Calculated properties

* transition state for the gas-phase protolysis reaction Pt(CH$_{3}$)$_{2}$(CO)$_{2}$ + HCOOH → Pt(HCOO)(CH$_{3}$)(CO)$_{2}$ + CH$_{4}$, singlet path: ωB97X-D3(BJ) magnitude of the imaginary frequency 686 cm-1, Pt-H distance (additional bond between the two reactants) 1.96 Å, Pt-H Mayer bond order (additional bond between the two reactants) 0.14, total Hirshfeld charge on the first reactant's atoms 0.40 e
* the second transition state in the aqueous cleavage of the In-O bond of In(OH)2(H2O)-OSn(OH)3 (a cluster model of an oxide of In, Ga, Zn or Sn, such as IGZO or ITO) by HCl, 3 further explicit waters, etchant at 1 mol/L, its parts already together, a path on which the metal first binds the new group; at this point: In-O breaks: B3LYP-D4/C-PCM magnitude of the imaginary frequency 59 cm-1
* the transition state of the gas-phase reaction MoH2Cp2 + Si(OCH3)(OSiH3)3 → MoH(OSi(OSiH3)3)Cp2 + CH4, singlet path, step 1 of 2; second reactant: a molecular model of a methoxy group; surface modeled: silica: ωB97X-D3(BJ) magnitude of the imaginary frequency 1126 cm-1, Mo-C distance (additional bond between the two reactants) 3.22 Å, Mo-C Mayer bond order (additional bond between the two reactants) 0.15, total Hirshfeld charge on the first reactant's atoms 0.31 e
* transition state for gas-phase oxidative addition of SiHCl$_{3}$ to Pt(CH$_{2}$CHCH$_{2}$)$_{2}$ to give PtH(CH$_{2}$CHCH$_{2}$)$_{2}$(SiCl$_{3}$), singlet path: ωB97X-D3(BJ) magnitude of the imaginary frequency 110 cm-1, total Hirshfeld charge on the first reactant's atoms 0.07 e
* the transition state of the gas-phase oxidative addition Rh(C2H4)(acac) + H2S → RhH(C2H4)(acac)(SH), singlet path; acac: acetylacetonate: ωB97X-D3(BJ) magnitude of the imaginary frequency 508 cm-1, total Hirshfeld charge on the first reactant's atoms 0.14 e
* transition state of the gas-phase protolysis Ti(CH3CH(CH3)O)4 + N2H4 → Ti(CH3CH(CH3)O)3(NH2NH) + CH3CH(CH3)OH, singlet path: ωB97X-D3(BJ) magnitude of the imaginary frequency 1088 cm-1, total Hirshfeld charge on the first reactant's atoms -0.16 e
* transition state for the gas-phase protolysis reaction SiH$_{2}$ClN(CH$_{3}$)$_{2}$ + HCl → SiHCl$_{2}$N(CH$_{3}$)$_{2}$ + H$_{2}$, singlet path: ωB97X-D3(BJ) magnitude of the imaginary frequency 692 cm-1, Si-H distance (additional bond between the two reactants) 1.82 Å, Si-H Mayer bond order (additional bond between the two reactants) 0.20, total Hirshfeld charge on the first reactant's atoms 0.20 e